PBEsol+DMFT predicts that NaBa2Fe2N3 (C2/c) has a largest screened d-shell local moment in the paramagnetic phase of 2.583 Bohr magnetons and a largest instantaneous d-shell moment m_inst of 2.853 Bohr magnetons. SevenNet-l3i5 (machine-learned potential) gives Pt3Se2 (R32, no. 155) a V/N of 19 Å³ per atom. MACE-MPA-0 (machine-learned potential) predicts that Sn3SeTe2 (I4/mmm) (at 3 GPa) has a V/N of 29 Å³ per atom. PBEsol gives Co2NiPt2 (R3m) a lowest ω_opt(Γ) (< 0 if imaginary) of 89.24 cm^-1. PBEsol predicts that Y3CoZn2 (P4/mmm, no. 123) (pressurized to 1 GPa) has a volumetric strain of -1.302 %. HSE06 predicts that ordered ZnSn0.5Si0.5O3 (R3, no. 146) has a V/N of 10 Å³ per atom. PBEsol gives Ta6PtAl (Pm-3, no. 200) a density of states within about 0.2 eV of the Fermi energy of 1.227 states/eV per atom, a Voigt–Reuss–Hill shear modulus of 101.9 GPa, an isotropic Young's modulus in the Voigt–Reuss–Hill (VRH) scheme of 264.7 GPa, an elastic constant C11 of 411.2 GPa, an elastic constant C12 of 123.0 GPa and an elastic constant C44 of 80.59 GPa. vdW-DF2 predicts that Ca2InBi5 (I4/mmm) has a lowest ω_opt(Γ) (< 0 if imaginary) of 28.32 cm^-1. HSE06 predicts that Fe4GaAl5 (P4/mmm) (no spin) has a computed band gap E_g of 0.0 eV. rVV10 predicts that C13H6Cl2N3O2 (P2_1/c, no. 14) (biaxially strained by -1.5% in the (001) plane) has an E(ε) − E(0) of 0.397 meV per atom and a mean biaxial stress (tension positive) of -0.361 GPa. MS-PBEl gives manganese disulfide (Fd-3m, no. 227) a magnetic moment per atom of 1.0 μB/atom. PBEsol+DMFT predicts that Mn2GeAl (P4/mmm, no. 123) has a largest screened d-shell local moment in the paramagnetic phase of 1.255 Bohr magnetons, a largest instantaneous d-shell moment m_inst of 2.236 Bohr magnetons and a QP mass enhancement of 2.563.